Calculated properties

Al₂Nb₃Hf₃C₄ (P3m1), at 6 gigapascals
functional: r2SCAN
density of states within about 0.4 eV of the Fermi level: 0.296 states/eV per atom

Li3FeN2 (Ibam)
functional: LDA
density of states within about 0.4 eV of the Fermi level: 0.430 states/eV per atom
largest spin moment on one atom: 0.031 μB

CoPd (Imma)
functional: PBE
density of states within about 0.4 eV of the Fermi level: 1.232 states/eV per atom
spin polarisation near the Fermi level: -74.02 %
largest spin moment on one atom: 1.912 μB
energy relative to the R-3m order: -10.73 meV/atom
expt.: CoPd (phase not stated): ordered moment 2 μB (for Co, neutron diffraction)

Mo₃TiSe₄Te₄ (P3m1), (0001) in-plane biaxial strain of -2%
functional: PBE+D3(BJ)
density of states within about 0.4 eV of the Fermi level: 0.340 states/eV per atom
energy relative to the unstrained cell: 9.763 meV/atom
mean in-plane stress, positive in tension: -3.438 GPa

GeGa₄Te₇ (P3̄m1)
functional: rev-vdW-DF2
density of states within about 0.4 eV of the Fermi level: 0.446 states/eV per atom

AuInO (P4̄2m), at 2 gigapascals
functional: PBEsol
density of states within about 0.4 eV of the Fermi level: 0.213 states/eV per atom

In₅AgS₈ (F4̄3m), (001) biaxial strain, ε_∥ = +2%, ε_⊥ = 0
functional: PBEsol
remark: doubtful
density of states within about 0.4 eV of the Fermi level: 0.044 states/eV per atom

CuCo₈NbTi₂ (Pmm2), (001) biaxial strain, ε_∥ = +2%, ε_⊥ = 0
functional: MS2
density of states within about 0.4 eV of the Fermi level: 1.313 states/eV per atom

AgAuCu2In8 (P422)
functional: r2SCAN
density of states within about 0.4 eV of the Fermi level: 0.326 states/eV per atom

ReMo₃S₈ (Pmm2), (010) in-plane biaxial strain of -3%
functional: r2SCAN
density of states within about 0.4 eV of the Fermi level: 0.210 states/eV per atom

InB₅P₆ (Amm2)
functional: r²SCAN+D3(BJ)+SOC
density of states within about 0.4 eV of the Fermi level: 0.090 states/eV per atom

BaPbRu2O6 (I-42m)
functional: PBEsol
density of states within about 0.4 eV of the Fermi level: 0.587 states/eV per atom
spin polarisation near the Fermi level: -8.44 %
largest spin moment on one atom: 1.085 μB

AlTaN₂ (P6̄)
functional: LAK
density of states within about 0.4 eV of the Fermi level: 0.156 states/eV per atom

Cr₃Mo₄TiN₈ (P3m1), at 8 gigapascals
functional: r2SCAN
density of states within about 0.4 eV of the Fermi level: 0.519 states/eV per atom

NbMnLi₂O₄ (Imma)
functional: PBE
density of states within about 0.4 eV of the Fermi level: 0.199 states/eV per atom
spin polarisation near the Fermi level: -31.39 %
largest spin moment on one atom: 3.964 μB

ordered NbSe₁.₅Te₀.₅ (P3m1)
functional: LDA
remark: doubtful
density of states within about 0.4 eV of the Fermi level: 0.778 states/eV per atom

ordered W₀.₁₂₅Mo₀.₈₇₅N (P3m1), (0001) in-plane biaxial strain of -0.5%
functional: LDA
density of states within about 0.4 eV of the Fermi level: 0.387 states/eV per atom

ordered TiGe₀.₅Si₁.₅ (P2/c), (001) in-plane biaxial strain of +1%
functional: PBEsol
density of states within about 0.4 eV of the Fermi level: 0.355 states/eV per atom
energy relative to the unstrained cell: 2.856 meV/atom
mean in-plane stress, positive in tension: 3.184 GPa

Co₃Pt₂PdO₆ (C2/m), at 8 gigapascals
functional: PBEsol
density of states within about 0.4 eV of the Fermi level: 0.267 states/eV per atom

Ni7Si4 (P-6m2), +1.5% biaxial strain in the (0001) plane
functional: PBEsol
density of states within about 0.4 eV of the Fermi level: 0.498 states/eV per atom
energy relative to the unstrained cell: 7.117 meV/atom
mean in-plane stress, positive in tension: 6.898 GPa

ordered Zr₀.₂₅Ti₀.₇₅S₂ (P4̄m2)
functional: rSCAN
density of states within about 0.4 eV of the Fermi level: 0.141 states/eV per atom

ordered Ta₀.₅Nb₀.₅O₂ (P2₁/c), (100) in-plane biaxial strain of +3.6%
functional: PBEsol
density of states within about 0.4 eV of the Fermi level: 0.413 states/eV per atom
energy relative to the unstrained cell: 36.26 meV/atom
mean in-plane stress, positive in tension: 14.17 GPa

Mo₆YS₈ (R3̄)
functional: vdW-DF2
remark: doubtful
density of states within about 0.4 eV of the Fermi level: 0.299 states/eV per atom

iron carbide (Fe₃C) (Pnma), (100) biaxial strain, ε_∥ = +1.5%, ε_⊥ = 0
functional: PBEsol
remark: doubtful
density of states within about 0.4 eV of the Fermi level: 0.851 states/eV per atom
energy relative to the unstrained cell: 6.280 meV/atom
mean in-plane stress, positive in tension: 7.624 GPa